Calculated properties

We ran GGA-PBEsol on ordered Tl₃Si₀.₅Ge₀.₅F₇ (space group #65) (remark: doubtful: the cell and its end members may not have kept one structure) and found that its alloy formation enthalpy from the P4/mbm parent compounds Tl₃GeF₇ and Tl₃SiF₇ is 0.254 meV per atom.